Computed values

Compound	Space group	Theory	Result
CsCdIBr2	P21/m	r²SCAN+rVV10	electric field gradient (EFG) Vzz at iodine nuclei 39.7 ×10²¹ V/m²; (Vxx − Vyy)/Vzz at the I site 0.18; I NQCC (absolute value) 661 MHz; maximum iodine nuclear quadrupole resonance (NQR) frequency 197 MHz
CuCe2RbS4	Cmcm, no. 63	r²SCAN+rVV10 shifted to the HSE06 gap	real part of the refractive index for E ∥ a at 589 nm 2.38; RI at 589 nm (along b) 2.32; refractive index along the c axis at 589 nm 2.46
Pt5Zr3	P4/mmm, no. 123	r2SCAN	absorptive part of the interband relative permittivity at 3 eV 17; absorptive part of the interband relative permittivity at 5 eV 15
Nb3Mn7FeIn	P3m1	r2SCAN	Nb 4d orbital occupancy per atom 4.4; occupied Nb 4d band center relative to the Fermi level -2.20 eV; Mn 3d orbital occupancy per atom 5.7; occupied Mn 3d band center relative to the Fermi level -2.53 eV; Fe 3d orbital occupancy per atom 6.8; occupied Fe 3d band center relative to the Fermi level -2.11 eV